Hf3RhIrCuAl3 in P-6 by r2SCAN → calculated E$_g$ (with SOC) 0.00 eV
Ir$_6$TiZr$_5$ in C2/m by r2SCAN → calculated E$_g$ (with SOC) 0.00 eV